Simulation summary

An Al dopant on a Ga site (site 2 of 2) in InGaSe2 (P3m1) (1-in-8 replacement) was studied in PBEsol+D3(BJ) (remark: doubtful: it includes the strain energy of another functional's geometry), where its energy of substitution equals -0.2 eV.
W substituting for Hf in HfTiN2 (C2/m) (25% W) was studied in AM05, where its density of states within about 0.4 eV of the Fermi energy equals 0.363 states/eV per atom.